Calculations on a (1 0 0)-oriented surface of NbSiAs in P4/nmm (5.2 Å slab) with DFT (r2SCAN) yield a surface energy of 2.06 J/m^2. Calculations on a (1 0 0)-oriented surface of ordered Si0.5Ge0.5O2 in Cmmm (6.1 Å slab) with HSE06@PBE yield a valence band maximum below the vacuum level of 9.58 eV. Calculations on Ga substituting for Sn (Ga_Sn) in strontium ruthenium tin oxide Sr2RuSnO6 in I4/m (1 of 4 replaced) with DFT (r2SCAN) yield a N(E) within ~0.4 eV of EF of 0.203 states/eV per atom, a spin polarization near EF of -98.62 %, a total magnetic moment per cell of 9 μB and a maximum local spin moment of 1.283 μB. Calculations on ordered MgSn0.5Si0.5N2 in Pc with HSE06@PBE yield a calculated largest spacing between adjacent energy levels near the Fermi level of 3.557 eV and a calculated E_gap (HOMO-LUMO) of 3.557 eV. With DFT (PBEsol), we obtain for a (0 1 0)-oriented surface of ordered NiGe0.5Si0.5 in P21/m (5.1 Å slab) a surface energy of 1.85 J/m^2. Calculations on ordered In0.5Al0.5Sb in P-4m2 with DFT-LDA yield a compression modulus of 52 GPa. Calculations on the (110) surface of CsKMnH6 in F-43m (9.0 Å film) with DFT (PBE) yield an EA of 3.00 eV. With DFT-LDA, we obtain for an ultrathin sheet of niobium tin selenide NbSn2Se6 in C2/m (1 monolayer) a N(E) within ~0.2 eV of EF of 0.249 states/eV per atom.